First-principles data

formula & symmetry & case & theory & result \\
\hline
AuAgCa$_2$ & Amm2 & - & rev-vdW-DF2 & E$_{form}$ -0.59 eV per atom \\
Cu2VTeS3 & Cm & +0.75% biaxial strain in the (001) plane & r2SCAN+D3(BJ) & average DOS within approximately ±0.2 eV of the Fermi level 0.541 states/eV per atom; E$_{strain}$ 0.601 meV/atom; avg. in-plane stress (+ = tension) 0.645 GPa \\